Computed values

Q: What does optB86b-vdW give for a neutral vacancy on the Bi sublattice (V(Bi)) in Ga2BiSe4 [P4/nnc] (28 atoms per supercell, pure elements as reference) (remark: doubtful: it includes the strain energy of another functional's geometry)?
A: The E_form is 2.52 eV.